- C24H34O6 (C2): r2SCAN+rVV10 shifted to the HSE06 gap real part of the refractive index for E ∥ c at 589 nm 1.62, index of refraction for b-polarized light (589 nm) 1.67, RI (589 nm, ⊥ bc plane) 1.79